First-principles data

Calculations on the silver copper fluoride AgCuF₆ [R-3, #148] (+1.2% biaxial strain parallel to (11-20)) with HSE06 yield a lowest optical phonon frequency at Γ (imaginary shown as negative) of 110.1 1/cm.